Calculated properties

MnNa₃Np₂Te₆ (No. 12) / r2SCAN+rVV10 / density of states at the Fermi level: 0.23 per eV per atom
AlInNi₂ (No. 194) / DFT-r2SCAN / density of states at the Fermi level: 0.42 per eV per atom
Au₁₂In₅Si₂ (No. 12) / DFT-r2SCAN / density of states at the Fermi level: 0.23 per eV per atom
NbRh₅Ta₄ (No. 123) / DFT-r2SCAN / density of states at the Fermi level: 0.71 per eV per atom
AgAlSr (No. 14) / DFT-r2SCAN / density of states at the Fermi level: 0.45 per eV per atom
Au₃Ca₂Ga₄Sn (No. 115) / DFT-r2SCAN / density of states at the Fermi level: 0.34 per eV per atom
NiPtRuTa (No. 47) / DFT-r2SCAN / density of states at the Fermi level: 0.37 per eV per atom
MgRhSc₄ (No. 216) / DFT-r2SCAN / density of states at the Fermi level: 1.03 per eV per atom
Mg4CuZn2 (R-3m) / DFT-r2SCAN / density of states at the Fermi level: 0.32 per eV per atom
BaAgAu (P-6m2) / DFT-r2SCAN / density of states at the Fermi level: 0.30 per eV per atom
CaNi₄P₃ (No. 123) / DFT-r2SCAN / density of states at the Fermi level: 0.59 per eV per atom
Ca4LaGa5 (P4/mmm) / DFT-r2SCAN / density of states at the Fermi level: 0.50 per eV per atom
NbVW₆ (No. 123) / DFT-r2SCAN / density of states at the Fermi level: 0.39 per eV per atom
B₄Co₄LaSc (No. 123) / DFT-r2SCAN / density of states at the Fermi level: 0.30 per eV per atom
Co₆InTi₅ (No. 65) / DFT-r2SCAN / density of states at the Fermi level: 0.36 per eV per atom
AlAu₂Hf₂ (No. 65) / DFT-r2SCAN / density of states at the Fermi level: 0.58 per eV per atom
ScMgZn2 (Fm-3m) / DFT-r2SCAN / density of states at the Fermi level: 0.33 per eV per atom
La5FePb3 (P63/mcm) / DFT-r2SCAN / density of states at the Fermi level: 0.43 per eV per atom
B₂Nb₂Ti (No. 127) / DFT-r2SCAN / density of states at the Fermi level: 0.64 per eV per atom
Mg₅Ni₂Y₄ (No. 10) / DFT-r2SCAN / density of states at the Fermi level: 0.70 per eV per atom
FePt₂Sn₄ (No. 166) / DFT-r2SCAN / density of states at the Fermi level: 0.41 per eV per atom
TaNbInC (P-3m1) / DFT-r2SCAN / density of states at the Fermi level: 0.41 per eV per atom
Y4Ni4In (C2/m) / DFT-r2SCAN / density of states at the Fermi level: 0.74 per eV per atom
UNi2 (P63/mmc) / DFT-r2SCAN / density of states at the Fermi level: 0.96 per eV per atom
GaGeOSc₄ (No. 63) / DFT-r2SCAN / density of states at the Fermi level: 0.61 per eV per atom
Fe₄P₄Ti₃ (No. 71) / DFT-r2SCAN / density of states at the Fermi level: 0.57 per eV per atom
SrRh6P4 (P-6m2) / DFT-r2SCAN / density of states at the Fermi level: 0.49 per eV per atom
Au₂MgPt (No. 119) / DFT-r2SCAN / density of states at the Fermi level: 0.23 per eV per atom
Al₅HfNi₂ (No. 139) / DFT-r2SCAN / density of states at the Fermi level: 0.28 per eV per atom
C₄GaSc₈ (No. 87) / DFT-r2SCAN / density of states at the Fermi level: 0.57 per eV per atom
B₂Ru₂Sr (No. 139) / DFT-r2SCAN / density of states at the Fermi level: 0.42 per eV per atom
Al₂BaSr (No. 38) / DFT-r2SCAN / density of states at the Fermi level: 0.97 per eV per atom